AgTi2Te4 (space group P-1) / HSE06 / maximum absolute site-projected moment within Ti spheres 0.56 Bohr magnetons
BaSr3Sn2 intermetallic (space group Pmc2_1, orthorhombic), 119Sn Mössbauer spectroscopy / r2SCAN / ⟨δ⟩ relative to CaSnO3 or SnO2 1.85 mm/s
Pt2GeO6 (space group C2/m, monoclinic) / r2SCAN+rVV10 / mean Pt Bader volume 12.8 Å3 / mean Ge Bader volume 6.8 Å3 / mean O Bader volume 11.7 Å3
Ba4OSe2S (space group Imma, orthorhombic) / HSE06 / calculated bandgap 2.59 eV
Rb2BaSnSe4 (rubidium barium tin selenide) (space group I-42m, tetragonal) / HSE06 / calculated Eg (direct) 2.80 eV / calculated band gap including spin-orbit coupling 2.67 eV / calculated min. direct gap (incl. SOC) 2.67 eV
Co3U2O8 (cobalt uranium oxide) (space group Pnnm, orthorhombic) / r2SCAN+U shifted to the HSE06 gap / direct absorption onset at α = 1 μm⁻¹ 4.07 eV / calculated optical absorption onset relative to Eg 0.38 eV / direct absorption onset at α = 10 μm⁻¹ 4.36 eV / coefficient of direct absorption for 589 nm light 0.00 per μm / theoretical maximum power conversion efficiency of a 0.5 μm thick solar cell from direct absorption 0.1 %
MoW2Te2Se4 (space group P-6m2, hexagonal) / r2SCAN+rVV10 / n-type DOS effective mass 2.1 m₀ / Nc at 300 K 7.8e+19 per cm³ / energy offset of the second conduction band from the first 0.00 eV / hole mass 1.1 m₀ / effective hole mass for density of states calculations 3.0 m₀ / valence-band effective DOS at 300 K 1.3e+20 per cm³
YHfCo2Zn intermetallic (space group Imm2, orthorhombic) / r2SCAN / N_4d(EF) of Y in states/(eV·Y atom) 0.49 / N_5d(EF) of Hf in states/(eV·Hf atom) 0.71 / N_3d(EF) of Co in states/(eV·Co atom) 0.40 / N_3d(EF) of Zn in states/(eV·Zn atom) 0.012
Ag2CrS2F (space group P-3m1) / r2SCAN / C11 134 GPa / C12 63.0 GPa / C13 71.1 GPa / C33 93.9 GPa / C44 5.9 GPa / C14 4.4 GPa
YPd5Si (yttrium palladium silicide) (space group P4/mmm, tetragonal) / r2SCAN / calculated bandgap 0.00 eV
C12H16O7 (space group P-1, triclinic) / r2SCAN+rVV10 / n-type DOS effective mass 8.6 m₀ / Nc at 300 K 6.3e+20 per cm³ / energy offset of the second conduction band from the first 0.05 eV / effective hole mass for density of states calculations 17 m₀ / valence-band effective DOS at 300 K 1.7e+21 per cm³ / energy spacing of the two uppermost valence bands 0.15 eV
Ni3Zn2Al8 intermetallic (space group Cmmm, orthorhombic) / r2SCAN / shear modulus μ 66.2 GPa / elastic modulus 165 GPa / Poisson ratio 0.25 / density 4.49 g/cm^3 / hydrostatic bulk modulus 110 GPa / universal anisotropic index 0.42
TiYSbO6 (space group P-31c, trigonal) / r2SCAN / per-atom electron population of the occupied Sb(5p) states 1.0 / occupied Sb 5p band centre relative to the VBM -4.21 eV / per-atom electron population of the occupied O(2p) states 5.0 / occupied O 2p band centre relative to the VBM -1.91 eV
CaLa3Cu4 intermetallic (space group P4/mmm, tetragonal) / r2SCAN / reflectance at a wavelength of 450 nm 48 % / reflectance at a wavelength of 550 nm 49 % / reflectance at a wavelength of 633 nm 46 % / reflectance at a wavelength of 650 nm 47 %
Pd5AuZn4 (space group P4/mmm) / r2SCAN / Pd–Zn nearest-neighbor distance 2.58 Å / Pd–Au nearest-neighbor distance 2.85 Å
(C4H6O4)(CH4N2S)2 (space group P-1, triclinic) / r2SCAN+rVV10 / per-atom electron population of the occupied C(2p) states 2.2 / occupied C 2p band centre relative to the VBM -6.04 eV / per-atom electron population of the occupied H(1s) states 0.6 / occupied H 1s band centre relative to the VBM -6.79 eV / per-atom electron population of the occupied O(2p) states 4.3 / occupied O 2p band centre relative to the VBM -4.73 eV
Y2PdAg3 intermetallic (space group Pmm2, orthorhombic) / r2SCAN / interband imaginary permittivity ε″ at 3 eV 6.9 / interband imaginary permittivity ε″ at 5 eV 5.6
SrCuMnSe3 (strontium copper manganese selenide) (space group P2_1/m, monoclinic) / r2SCAN / Vzz(Sr) 1.76 ×10²¹ V/m² / strontium electric field gradient (EFG) asymmetry parameter 0.28 / Sr quadrupolar coupling magnitude 12.9 MHz / highest pure quadrupole resonance frequency of strontium 2.14 MHz / Vzz(Cu) -1.75 ×10²¹ V/m² / copper electric field gradient (EFG) asymmetry parameter 0.75
Y4RuAl (space group C2/c) / r2SCAN / interband imaginary permittivity ε″ at 0.5 eV 72 / interband imaginary permittivity ε″ at 0.75 eV 41 / interband imaginary permittivity ε″ at 1 eV 31 / interband imaginary permittivity ε″ at 1.25 eV 23 / interband imaginary permittivity ε″ at 1.5 eV 20 / interband imaginary permittivity ε″ at 2 eV 14
AcAmB12 (actinium americium boride) (space group P4/mmm, tetragonal) / r2SCAN / N_6d(EF) of Ac in states/(eV·Ac atom) 0.18 / N_5f(EF) of Ac in states/(eV·Ac atom) 0.058 / N_6d(EF) of Am in states/(eV·Am atom) 0.18 / N_5f(EF) of Am in states/(eV·Am atom) 0.32 / N_2p(EF) of B in states/(eV·B atom) 0.040
PaCrSiO6 (space group P-31c, trigonal) / r2SCAN+U / hole effective mass in the ab plane 4.2 m₀ / hole effective mass along [001] 3.0 m₀
ReK2Cl5F (space group I4mm, tetragonal) / r2SCAN+rVV10 / Bader partial charge averaged over K sites 0.89 e / Bader partial charge averaged over Re sites 1.94 e / Bader partial charge averaged over Cl sites -0.60 e / Bader partial charge averaged over F sites -0.70 e
CuNbO3 (copper niobium oxide) (space group P-1, triclinic) / r2SCAN / n-type DOS effective mass 3.1 m₀ / Nc at 300 K 1.4e+20 per cm³ / energy offset of the second conduction band from the first 0.49 eV / hole mass 2.1 m₀ / effective hole mass for density of states calculations 5.0 m₀ / valence-band effective DOS at 300 K 2.8e+20 per cm³
Pr2Pt2In (space group P4/mbm) / r2SCAN / first-neighbor distance r(Pt–Pt) 2.86 Å / Pr–Pt nearest-neighbor distance 2.95 Å / Pt–In nearest-neighbor distance 3.10 Å